DFT results

Crystal & Symmetry & System & experiment & Theory & Remark & Heat of formation [eV atom⁻¹] \\
\hline
ZrHfN2 & P4/mmm & - & - & PBEsol & - & -1.9 \\
Ca2La & Fd-3m & - & - & r2SCAN & - & 0.3 \\
Mg2Mn3AlSe8 & R-3m & - & - & PBEsol & - & -0.7 \\
Cd3Zn3S5Se & Cm & - & - & LDA & - & -0.7 \\
half-Heusler HfNiSi & - & - & - & PBEsol & - & -0.8 \\
AlGa3N4 & Imm2 & - & - & PET-OMat-S (machine-learned potential) & doubtful: it includes the strain energy of another functional's geometry & -0.4 \\
SnSi5 & P3m1 & - & - & r2SCAN & - & 0.1 \\
AgCuCoSn & F-43m & - & - & PBE & - & 0.2 \\
VMo2N3 & P-6m2 & - & - & PBEsol & - & -0.9 \\
Ta3NbSe10 & Pm & - & - & r2SCAN & doubtful: it includes the strain energy of another functional's geometry & -0.6 \\
In2SeS & P-6m2 & - & - & LDA & doubtful: it includes the strain energy of another functional's geometry & -0.5 \\
MnFeCoNi & P4mm & - & - & PBE & doubtful: it includes the strain energy of another functional's geometry & 0.1 \\
Hf5Nb & Pmm2 & - & - & PET-OMAD-S (machine-learned potential) & - & 0.1 \\
HfTeO2 & - & freestanding sheet & - & PBE & - & -2.0 \\
PbSiGe2 & Cm & - & - & revPBE & doubtful: it includes the strain energy of another functional's geometry & 0.2 \\
Ga2AlN3 & R3 & - & - & SevenNet-l3i5 (machine-learned potential) & - & -0.8 \\
Pb3HfTi2O9 & P4/mmm & - & - & PBE & doubtful: it includes the strain energy of another functional's geometry & -2.3 \\
tetragonal strontium carbide & - & - & formation enthalpy -84.5 kJ/mol (tetragonal, 298 K) & optB88-vdW & - & -0.2 \\
Ge2Sc2Te5 & P-3m1 & - & - & PET-OMat-S (machine-learned potential) & doubtful: it includes the strain energy of another functional's geometry & -0.7 \\
Co2NiSi6 & Immm & - & - & r2SCAN & doubtful: it includes the strain energy of another functional's geometry & -0.4 \\
Hf2S2TeSe & P3m1 & - & - & r2SCAN & doubtful: it includes the strain energy of another functional's geometry & -1.5 \\
AlBiO2Te & I4mm & - & - & LDA & doubtful: it includes the strain energy of another functional's geometry & -1.5 \\
Sc2GaAlO6 & Cm & - & - & MACE-MPA-0 (machine-learned potential) & - & -3.0 \\
Hg3S2Se & P3m1 & - & - & PET-OMAD-S (machine-learned potential) & - & -0.2 \\
KBiGe2O6 & I-42m & - & - & MACE-MPA-0 (machine-learned potential) & - & -1.6 \\
wurtzite zinc telluride & - & - & ZnTe (cubic, F-43m): formation enthalpy -120 kJ/mol, or -0.622 eV/atom & RPBE & - & -0.4 \\
β-gallium telluride & - & - & GaTe (C2/m): formation enthalpy -78.8 kJ/mol, or -0.40835 eV/atom (298 K, calorimetry) & PBEsol+D3(BJ) & doubtful: it includes the strain energy of another functional's geometry & -0.2 \\
Na3In2Cl5 & C2/m & - & - & PBE & - & -1.4 \\
Sc2S2Se & P-3m1 & - & - & PBE+D3(BJ) & - & -1.5 \\
YAl3N4 & Pm-3m & - & - & PET-OMAD-S (machine-learned potential) & - & -1.1 \\
PtNiSi3 & P3m1 & - & - & PBEsol & - & -0.3 \\
PtPdGeSi & Pmn21 & - & - & PET-OMat-S (machine-learned potential) & - & -0.5 \\